Calculated properties

According to PET-OMat-S (machine-learned potential), HfSe$_{8}$TaW$_{2}$ [P$\bar{6}$m2] (remark: doubtful: it includes the strain energy of another functional's geometry) has a formation energy of -0.71 eV/atom. At the r2SCAN level, ZrSbS2 [Pmm2] (remark: doubtful: it includes the strain energy of another functional's geometry) shows a formation energy of -0.87 eV/atom. According to PET-OMat-S+D3(BJ) (machine-learned potential), Al$_{2}$BrCl$_{2}$P [P2/m] has a formation energy of -1.16 eV/atom. According to rSCAN, Ba$_{3}$O$_{9}$Ti$_{2}$Zr [P4mm] (remark: doubtful: it includes the strain energy of another functional's geometry) has a formation energy of -3.50 eV/atom.